crystal & space group & theory & heat of formation [eV/atom] \\
\hline
trigonal Ba₅Nb₄O₁₅ & P3̄m1 & DFT-r2SCAN & -3.3 \\
tetragonal Hf₂MoGe₂ & P4/mbm & PET-OMat-S (machine-learned potential) & -0.6 \\